formula & space group & functional & result \\
\hline
Ba$_8$Au$_2$Ga & No. 8 & r2SCAN & electrons per atom (filled shells, Ga 4p) 3.4; band centre from the Fermi level (filled shells, Ga 4p) -0.82 eV \\
PuMgBe$_2$H$_8$ & No. 147 & r2SCAN & electrons per atom (filled shells, Pu 6d) 1.7; band centre from the Fermi level (filled shells, Pu 6d) -6.45 eV; electrons per atom (filled shells, Pu 5f) 5.8; band centre from the Fermi level (filled shells, Pu 5f) -0.76 eV; electrons per atom (filled shells, H 1s) 1.1; band centre from the Fermi level (filled shells, H 1s) -6.39 eV \\
C$_{16}$H$_{20}$CuN$_{14}$ & No. 2 & r2SCAN+rVV10 & electrons per atom (filled shells, H 1s) 0.7; band centre from the valence band top (filled shells, H 1s) -6.50 eV \\
C$_7$H$_{10}$CuF$_6$NS$_2$ & No. 15 & r2SCAN+rVV10 & electrons per atom (filled shells, N 2p) 3.2; band centre from the valence band top (filled shells, N 2p) -5.59 eV; electrons per atom (filled shells, H 1s) 0.7; band centre from the valence band top (filled shells, H 1s) -4.82 eV; electrons per atom (filled shells, Cu 3d) 9.4; band centre from the valence band top (filled shells, Cu 3d) -2.67 eV \\
PdAu$_2$Zn$_2$ & No. 166 & r2SCAN & electrons per atom (filled shells, Pd 4d) 9.6; band centre from the Fermi level (filled shells, Pd 4d) -2.94 eV; electrons per atom (filled shells, Au 5d) 9.8; band centre from the Fermi level (filled shells, Au 5d) -4.92 eV; electrons per atom (filled shells, Zn 3d) 10; band centre from the Fermi level (filled shells, Zn 3d) -7.64 eV \\
Fe4Ni3 & P6/mmm & r2SCAN & electrons per atom (filled shells, Fe 3d) 6.7; band centre from the Fermi level (filled shells, Fe 3d) -3.02 eV; electrons per atom (filled shells, Ni 3d) 8.8; band centre from the Fermi level (filled shells, Ni 3d) -2.53 eV \\
Sr$_6$Bi$_2$PI$_3$ & No. 12 & r2SCAN+rVV10 & electrons per atom (filled shells, I 5p) 5.7; band centre from the valence band top (filled shells, I 5p) -4.05 eV \\
Ti$_2$SnP & No. 160 & r2SCAN & electrons per atom (filled shells, Ti 3d) 3.1; band centre from the Fermi level (filled shells, Ti 3d) -2.20 eV; electrons per atom (filled shells, Sn 5s) 1.5; band centre from the Fermi level (filled shells, Sn 5s) -7.59 eV; electrons per atom (filled shells, Sn 5p) 2.8; band centre from the Fermi level (filled shells, Sn 5p) -2.94 eV \\
Hf$_2$MnCo$_6$ & No. 69 & r2SCAN & electrons per atom (filled shells, Hf 5d) 3.2; band centre from the Fermi level (filled shells, Hf 5d) -2.68 eV; electrons per atom (filled shells, Mn 3d) 5.8; band centre from the Fermi level (filled shells, Mn 3d) -2.45 eV; electrons per atom (filled shells, Co 3d) 7.8; band centre from the Fermi level (filled shells, Co 3d) -2.64 eV \\
Ru$_2$PtGa$_4$ & No. 139 & r2SCAN & electrons per atom (filled shells, Ga 4p) 2.0; band centre from the Fermi level (filled shells, Ga 4p) -4.58 eV \\
NbCoSi & No. 129 & r2SCAN & electrons per atom (filled shells, Nb 4d) 4.3; band centre from the Fermi level (filled shells, Nb 4d) -2.74 eV; electrons per atom (filled shells, Co 3d) 8.0; band centre from the Fermi level (filled shells, Co 3d) -2.27 eV; electrons per atom (filled shells, Si 3p) 2.9; band centre from the Fermi level (filled shells, Si 3p) -4.09 eV \\
La$_2$MnFeO$_6$ & No. 12 & r2SCAN+U & electrons per atom (filled shells, La 5d) 1.2; band centre from the valence band top (filled shells, La 5d) -4.01 eV; electrons per atom (filled shells, La 4f) 0.2; band centre from the valence band top (filled shells, La 4f) -3.15 eV; electrons per atom (filled shells, Mn 3d) 4.9; band centre from the valence band top (filled shells, Mn 3d) -4.09 eV \\